DFT results

- Ru(0001) (clean surface), surface Ru atom (bonded to H and 9 Ru, and to C of the adsorbate; level with the adsorbate-free surface's top heavy atom) beside intact adsorbed W(NtBu)2(NMe2)2, coverage = 0.63/nm2: RPBE ΔSCF on r²SCAN+rVV10 geometries (remark: its lab check passed, but had no case like this; partly dissociated, with a bond stretched by over 18%; at best metastable, as a reacted form is lower) Ru 3d5/2 core-level binding energy (CLBE, Fermi-level reference, aligned to one measured peak) 279.72 eV, EB(Ru 3d5/2) − EB(substrate Ru 3d5/2) -0.28 eV